Simulation summary

| crystal | space group | system | method | remark | result |
|---|---|---|---|---|---|
| WAs2 | #12 | biaxial ε∥ = -0.5%, (001) plane | PBEsol | - | average DOS within approximately ±0.2 eV of the Fermi level 0.377 states/eV per atom; energy difference ΔE with respect to the unstrained lattice 0.817 meV atom⁻¹; average in-plane stress (tensile positive) -1.575 GPa |
| Hf2TiN2 | #160 | - | r2SCAN | - | ρ 10.96 g/cm^3; nearest-neighbor distance averaged over all atoms 2.191 Å; a-axis length 3.138 Å; lattice constant c 23.08 Å; mean distance d_avg of the 6 nearest atoms from the Ti site 2.222 Å |
| CuAl3 | #15 | - | N12 | - | average DOS within approximately ±0.2 eV of the Fermi level 0.337 states/eV per atom |
| BaLaZn2Si2 | #164 | - | HSE06 | - | c33 97.15 GPa; c44 38.42 GPa; VRH Poisson's ratio 0.200; vL (polycrystal) 4.826 km s⁻¹; transverse acoustic velocity vT in polycrystalline form 2.956 km s⁻¹; Debye temperature derived from elastic moduli 333.2 K |
| RuCuAl6 | #65 | - | PBEsol | - | intrinsic resistivity at 300 K 16 micro-ohm cm |
| Ta3NbTi2C6 | P3m1 | - | TPSS | - | average DOS within approximately ±0.4 eV of the Fermi level 0.315 states/eV per atom |
| PdCuZn2 | #123 | - | PET-OMAD-S (machine-learned potential) | without LO-TO splitting | ω_max(Γ) 223 cm^-1 |
| Sn5Ge2Pb3 | #44 | - | HISS | - | average DOS within approximately ±0.2 eV of the Fermi level 0.121 states/eV per atom |
| hexagonal FeGe | #191 | -1.2% uniaxial deformation along [1-100] | r2SCAN | - | lowest optical phonon frequency at Γ (imaginary shown as negative) 112.7 cm^-1 |
| In4Al4NAs7 | #160 | at 3 gigapascals | HISS | - | calculated direct gap Eg,dir 0.376 eV |
| Mg2HgZn2Se5 | R3m | +3% uniaxial strain along [11-20] | PET-OMat-S+D3(BJ) (machine-learned potential) | - | energy difference ΔE with respect to the unstrained lattice 3.353 meV atom⁻¹; uniaxial stress (tension positive) 1.407 GPa |
| zinc-blende AlAs | F-43m | -1% biaxial strain in the (111) plane | PBEsol | - | energy difference ΔE with respect to the unstrained lattice 2.369 meV atom⁻¹; average in-plane stress (tensile positive) -1.631 GPa |
| In4Ga2P3Sb3 | #25 | - | HISS | - | calculated direct gap Eg,dir 0.768 eV; directionally averaged hole effective mass (harmonic mean) 0.153 m₀ |
| Th3S3H3IBr2 | #8 | - | r²SCAN+rVV10 | - | volume per atom 24 Å³ per atom |
| PdGe | #198 | at 15 gigapascals | HSE06 | - | calculated band gap Eg 0.0 eV |
| YTiCu2 | P4/mmm | on the lattice of YTiRu2 | HSE12s | - | calculated band gap Eg 0.0 eV |
| anti-CdI2-type Ti2O | - | -2% uniaxial deformation along [1-100] | r2SCAN | - | volume per atom 12 Å³ per atom |
| TlNaCdSnS4 | I-4 | - | PBEsol | without LO-TO splitting | ω_max(Γ) 344 cm^-1 |
| Si6CSn2Ge3 | C2 | -1.6% biaxial strain in the (001) plane | HISS | - | calculated band gap Eg 0.7 eV |
| IrGe | #129 | in the NiGe lattice | r2SCAN | - | (ρλ)_ab 6.503 10⁻¹⁶ Ω m²; c-axis resistivity–mean free path product 11.28 10⁻¹⁶ Ω m² |
| ScCo2Hf | #225 | - | HSE06 | - | lowest optical phonon frequency at Γ (imaginary shown as negative) 169.8 cm^-1 |
| Ag6AsPS8 | #6 | - | HSE06 | - | calculated direct gap Eg,dir 1.827 eV |
| AuCuSb2 | #38 | - | LDA | - | average DOS within approximately ±0.2 eV of the Fermi level 0.337 states/eV per atom; mean carrier speed at the Fermi energy 7.615 10⁵ m/s |
| ZnGaNO | #29 | - | HSE06 | - | volume per atom 12 Å³ per atom |